## strontium hafnate (SrHfO3) in Pm-3m, on the lattice of SrRuO3
DFT (PBEsol) results
calculated band gap: 3.9 eV
expt.: unstrained SrHfO3 (cubic perovskite, Pm-3m): band gap = 6.1 eV

## zinc tin nitride (ZnSnN2) in R-3m, on the lattice of ZnGeN2
DFT (PBEsol) results
compression modulus: 368 GPa

## SnSiO4 in P2
HSE06 hybrid DFT results
calculated band gap: 4.0 eV

## SiS2 in P63/mmc
PET-MAD-S 1.6 (machine-learned potential) results
remark: doubtful: it includes the strain energy of another functional's geometry
E_f: -0.1 eV atom⁻¹
expt.: SiS2 (Ibam): formation enthalpy = -250.6 kJ/mol (298 K)

## NbSe10Ta3 in Cm
MACE-MPA-0 (machine-learned potential) results
E_f: -0.4 eV atom⁻¹

## CdHgMgSe3 in P3m1
r2SCAN meta-GGA results
hole effective mass (harmonic mean over directions): 0.196 m₀

## HfSe4Sn in P-3m1
GW (G₀W₀@PBE) results
calculated E_g (direct): 1.569 eV

## 4H-SiC in P63mc, -2.4% biaxial strain in the (0001) plane
r2SCAN meta-GGA results
hole effective mass (harmonic mean over directions): 0.686 m₀
expt.: unstrained SiC (4H, P63mc): hole mass = 1 m_e (density-of-states)

## S5Se5Sn3Ti2 in P3m1, +3% biaxial strain in the (0001) plane, other dimensions held
PBE+D3(BJ) results
elastic strain energy: 17.18 meV per atom
average in-plane stress (tensile positive): 3.951 GPa

## Bi2Sb2SeTe5 in R3m, -0.75% biaxial strain in the (0001) plane
MACE-MPA-0+D3(BJ) (machine-learned potential) results
elastic strain energy: 0.638 meV per atom
average in-plane stress (tensile positive): -0.434 GPa

## molybdenum disulfide (MoS2), sheet, -2.4% biaxial strain in its plane
DFT (PBE) results
calculated E_g (direct): 1.960 eV

## WMo3S8 in P-6m2, +1% biaxial strain in the (0001) plane, other dimensions held
PBE0@PBE results
calculated E_g (direct): 2.815 eV